Ti₂BaO₅ (space group C2, No. 5) by r2SCAN => maximum polar LO phonon wavenumber 888 cm⁻¹
TaAlBaO₅ (space group C2/c, No. 15) by r2SCAN => maximum polar LO phonon wavenumber 823 cm⁻¹
SbSe₂ (space group C2/m, No. 12) by r2SCAN and r2SCAN+rVV10 => maximum polar LO phonon wavenumber 230 cm⁻¹
SrB₄S₇ (space group Pmn2₁, No. 31) by r2SCAN => maximum polar LO phonon wavenumber 783 cm⁻¹